Simulation summary

NH4PBr3Cl (space group P-1); r2SCAN+D4; density: 2.64 g/cm³
perite PbBiO₂Cl; r2SCAN+rVV10; density: 8.34 g/cm³; energy above competing phases: -73 meV/atom; cohesive energy: 4.03 eV/atom; vs lab value: density = 8.16 g/cm³ (perite)
Rb₂LiTlF₆ (space group Fm3̄m); r2SCAN meta-GGA; density: 5.38 g/cm³; energy above competing phases: -1 meV/atom; cohesive energy: 3.74 eV/atom
Cs₂YInBr₆ (space group Fm3̄m); r2SCAN+rVV10; density: 3.93 g/cm³; energy above competing phases: 49 meV/atom; cohesive energy: 3.58 eV/atom
LuSc₂Hf₆ (space group C2/m); r2SCAN meta-GGA; density: 10.61 g/cm³; energy above competing phases: 32 meV/atom; cohesive energy: 5.59 eV/atom; states at Fermi level: 0.82 per eV per atom
KWF7 (space group Cmcm); r2SCAN meta-GGA; density: 3.64 g/cm³; cohesive energy: 4.65 eV/atom
Li₃Ba₂Pt₁₂Ga₂ (space group C2/m), no spin; r2SCAN meta-GGA; density: 13.93 g/cm³; cohesive energy: 4.95 eV/atom; states at Fermi level: 0.511 per eV per atom
Na₃InO₃ (space group C2/m); DFT (PBE); density: 3.42 g/cm³; energy above competing phases: 110 meV/atom; cohesive energy: 3.48 eV/atom
LiBeN (space group I4/mcm); r2SCAN meta-GGA; density: 1.56 g/cm³; cohesive energy: 4.22 eV/atom
Eu₃Pd₄As₄ (space group Pmmm); r2SCAN meta-GGA; density: 8.58 g/cm³; energy above competing phases: -12 meV/atom; cohesive energy: 4.17 eV/atom; states at Fermi level: 0.65 per eV per atom
trinickel silicide (space group I4/mmm); r2SCAN meta-GGA; density: 8.12 g/cm³; energy above competing phases: 47 meV/atom; cohesive energy: 5.05 eV/atom; states at Fermi level: 0.50 per eV per atom; vs lab value: Ni3Si (Pm-3m): density = 7.857 g/cm³ (X-ray)
InGaTe₂ (space group Cmc2₁); r2SCAN meta-GGA; density: 5.26 g/cm³; energy above competing phases: 12 meV/atom; cohesive energy: 2.90 eV/atom
Gd₂ReB₆ (space group Pmma); DFT (PBE); density: 9.46 g/cm³; cohesive energy: 6.40 eV/atom; states at Fermi level: 0.31 per eV per atom
LaCoSi (space group P213); DFT (PBE); density: 6.27 g/cm³; energy above competing phases: 36 meV/atom; cohesive energy: 5.25 eV/atom; states at Fermi level: 0.42 per eV per atom
scheelite-type potassium tetraoxoruthenate(VII); r2SCAN meta-GGA; density: 3.37 g/cm³; vs lab value: density = 3.32 g/cm³
Rb2CrO4 (space group P-3m1); r2SCAN+U; density: 3.50 g/cm³; energy above competing phases: 35 meV/atom; vs lab value: Rb2CrO4 (orthorhombic, Pnma): density = 3.518 g/cm³
FeClF (space group Pmmn); r2SCAN+rVV10; density: 3.48 g/cm³; cohesive energy: 4.08 eV/atom
CsCl-type LaZn (space group Pm3̄m); DFT (PBE); density: 6.36 g/cm³; energy above competing phases: -30 meV/atom; cohesive energy: 2.99 eV/atom; states at Fermi level: 1.07 per eV per atom
YMn₄In (space group F4̄3m); r2SCAN meta-GGA; density: 6.39 g/cm³; cohesive energy: 3.35 eV/atom; states at Fermi level: 0.475 per eV per atom
MgCoNiGa (space group F4̄3m), no spin; r2SCAN meta-GGA; density: 7.16 g/cm³; cohesive energy: 3.63 eV/atom; states at Fermi level: 0.54 per eV per atom
Cs₁₃Fe₄O₁₇ (space group I4); r2SCAN+U; density: 4.65 g/cm³; energy above competing phases: 48 meV/atom; states at Fermi level: 0.30 per eV per atom
Cs2P3 (space group Fmmm); DFT (PBE); density: 3.20 g/cm³; energy above competing phases: -58 meV/atom; cohesive energy: 2.88 eV/atom
rubidium bromate (space group R3m); r2SCAN+rVV10; density: 4.12 g/cm³; energy above competing phases: 100 meV/atom; cohesive energy: 2.91 eV/atom
CeCuGe (space group P6₃/mmc); r2SCAN meta-GGA; density: 7.22 g/cm³; energy above competing phases: -66 meV/atom; cohesive energy: 4.61 eV/atom; states at Fermi level: 0.29 per eV per atom
ZnCoF6 (space group R-3); r2SCAN+U; density: 4.40 g/cm³
Ba2MnIrO6 (space group Fm-3m); r2SCAN+U; density: 7.55 g/cm³; energy above competing phases: 19 meV/atom
Th₂TcN₃ (space group Immm); r2SCAN meta-GGA; density: 11.20 g/cm³; energy above competing phases: 8 meV/atom; cohesive energy: 6.89 eV/atom; states at Fermi level: 0.22 per eV per atom
Ho₅Tl₃ (space group Pnma); r2SCAN meta-GGA; density: 10.56 g/cm³; energy above competing phases: 47 meV/atom; states at Fermi level: 0.52 per eV per atom
Cs2NiRhO6 (space group C2/c); r2SCAN+U; density: 4.75 g/cm³; energy above competing phases: 62 meV/atom
LiCdTl (space group I4mm); r2SCAN meta-GGA; density: 8.23 g/cm³; energy above competing phases: 67 meV/atom; cohesive energy: 1.70 eV/atom; states at Fermi level: 0.33 per eV per atom
Cs2NiFeO4 (space group Cmc21); r2SCAN+U; density: 4.77 g/cm³; energy above competing phases: 32 meV/atom
KRhPb₃ (space group Pm3̄m); DFT (PBE); density: 7.79 g/cm³; energy above competing phases: 211 meV/atom; cohesive energy: 3.01 eV/atom; states at Fermi level: 1.58 per eV per atom